DFT results

Calculations on substitutional phosphorus on the selenium sublattice of a suspended 2H-WSe2 monolayer at 2% compressive biaxial strain with dielectric-dependent range-separated hybrid r2SCAN yield a most stable charge state for E_F at midgap of -1 e, a largest stable q (signed) of 0.00 e and a q_min (stable charge states) of -1 e.